{"formula": "(101) CuO surface", "sg": "P4_2/mmc", "case": "thickness t = 5.0 Å", "xc": "PBE", "electron work function [eV]": 5.6, "experiment": "CuO (C2/c): work function = 5.34 eV (photoemission)"}
{"formula": "orthorhombic Sb2Se3", "sg": "Pnma", "case": "atomically thin sheet, number of layers: 1", "xc": "rev-vdW-DF2", "formation energy from the elements [eV/atom]": -0.2}